Simulation summary

Li₂PdAs (F4̄3m) was studied in DFT (r2SCAN), where its volume equals 13.8 A^3/atom.

SrAs₂O₆ (P3̄1m) was studied in DFT (r2SCAN), where its volume equals 12.5 A^3/atom.